When BiBrCl$_2$ (C2/m, no. 12) is calculated with r2SCAN+D4, the net magnetic moment μ is 0.00 μB/atom.
We ran DFT (r2SCAN) on Ru2MnGe (Fm-3m) and found that its E$_f$ is -0.35 eV/atom.
We ran DFT (r2SCAN) on Al$_8$Be$_4$Y (I4/mmm, no. 139) and found that its E$_f$ is -0.03 eV/atom.
We ran hybrid DFT (HSE06) on HfLuO$_4$Rb (P2/m, no. 10) and found that its computed smallest direct band-gap energy E$_g$,dir is 5.78 eV.
When IInTh (P4/nmm, no. 129) is calculated with r2SCAN+rVV10, the volume per atom is 30.4 A^3/atom.
We ran a learned potential, quasi-harmonic to first order, on a structure that the potential relaxed and DFT didn't on CoPb$_3$Zr$_5$ (P6$_3$/mcm, no. 193) and found that its direction-averaged linear CTE at 300 K (MLIP) is 10.3 10⁻⁶/K, its average linear CTE (300–1000 K, MLIP) is 10.5 10⁻⁶/K, its average Grüneisen parameter at 300 K from a machine-learning potential is 1.83, its thermal pressure coefficient at 300 K from a machine-learning potential is 3.44 MPa/K, its linear thermal expansion coefficient along the a axis at 300 K from a machine-learning potential is 6.6 10⁻⁶/K and its coefficient of thermal expansion in the b direction at 300 K calculated with a machine learning interatomic potential is 6.6 10⁻⁶/K.
When FeLaN$_2$ (I$\bar{4}$2d, no. 122) is calculated with r2SCAN+rVV10, the largest local moment is 3.18 μB, the saturation magnetization is 0.00 T and the magnetic energy difference ΔE = E$_{other}$ − E$_{FM}$ (lowest-energy other order) is -465 meV per magnetic atom.
We ran r2SCAN+rVV10 on 6H-PbI2 (P3m1) and found that its E$_f$ is -0.73 eV/atom. In the lab, PbI2 (trigonal, P-3m1) shows a formation enthalpy of -175.5 kJ/mol, or -0.6063 eV/atom (298 K).
When titanium trihydride (TiH$_3$) (Fm$\bar{3}$m, no. 225) is calculated with DFT (r2SCAN), the net magnetic moment μ is 0.13 μB/atom.
We ran rev-vdW-DF2 on sodium hydride (NaH) (P6$_3$/mmc, no. 194) and found that its computed smallest direct band-gap energy E$_g$,dir is 4.10 eV.
We ran DFT (r2SCAN) on LiPd$_2$Sb (Fm$\bar{3}$m, no. 225) and found that its phonon-limited resistivity along the most conductive direction at 300 K is 18.07 uOhm cm, its maximum-to-minimum directional resistivity ratio is 1.00, its phonon-limited resistivity at 77 K from the Ziman formula (r2SCAN) is 3.98 uOhm cm, its r2SCAN relative temperature coefficient of the electron-phonon resistivity, d(ln ρ)/dT, at 300 K is 0.343 % per K, its Drude mean free time of electrons at 300 K from the r2SCAN functional is 5.6 fs and its plasma energy ħω_p (r2SCAN) is 6.95 eV.
We ran DFT (r2SCAN) on Cr$_2$GaKO$_8$ (C2/m, no. 12) and found that its E$_f$ is -1.97 eV/atom.